With HSE06 on r2SCAN geometries, we obtain for an O atom (bonded to 1 In, 1 Ga and 2 Zn; 3.08 Å from the defect) at an O vacancy holding one H (charge +1; as H on metal; the missing O was bonded to 1 Ga and 2 Zn; nearest metals Ga at 1.7 Å, Zn at 2.2 Å, Zn at 2.3 Å, Ga at 3.2 Å and Ga at 3.4 Å) in glassy InGaZnO4 (remark: such values missed their lab check; a learned potential made the glass) a C_Q(¹⁷O) of 3.92 MHz.